ZnTe in F-43m, No. 216, Cd_Zn at the Te core of the 30° Shockley partial dislocation, 1/6⟨112⟩ Burgers vector, ⟨110⟩ line direction, (111) glide plane, lowest-energy core among those tried, defects 17.3 Å apart along the line by r²SCAN => distance between cadmium and its closest atom in the bulk, charge 0 2.79 Å, Löwdin atomic charge on Cd in the bulk (q = 0) 1.19 e, ΔV_rel (bulk, q = 0) 12.2 Å^3